Calculated properties

When Os4Rh5 (I4/mmm) is calculated with PET-OMat-S (machine-learned potential), the bulk modulus B is 291 GPa. When Hf5MoNi4 (P4/mmm) (on the lattice of Hf5MoRu4) is calculated with GGA-PBEsol, the bulk modulus B is 133 GPa. We ran MACE-MPA-0 (machine-learned potential) on Al3SbO7 (R3m) and found that its bulk modulus B is 131 GPa. We ran rVV10 on PbFBr (Cmcm) (started as P21/m) and found that its bulk modulus B is 23 GPa.